First-principles data

| Formula | System | Theory | Remark | Bond-averaged S-Mo ICOHP for added S atoms with Mo coordination number 4 [eV] | Mean S-Mo bond order (ICOBI) for added S bonded to 4 Mo |
|---|---|---|---|---|---|
| Mo(211) + 12.4 S/nm² (adsorbed on the bare surface) | surface unit cell of 0.97 nm² | r2SCAN+rVV10 | a rebuilt layer, which a real surface needn't reach; from a provisional projection; r2SCAN+rVV10's magnetism here may be an artefact | -2.81 | 0.46 |